When a P_Se center in MgZn₃Se₄ (No. 215) (ordered alloy) is calculated with DD-RSH-CAM, the distance between P and its nearest neighbor Zn in the 0 charge state is 2.37 angstrom, the magnitude of the P displacement from its lattice site for defect charge 0 is 0.18 angstrom, the distance between P and its nearest neighbor Zn in the -1 charge state is 2.31 angstrom and the magnitude of the P displacement from its lattice site for defect charge -1 is 0.03 angstrom.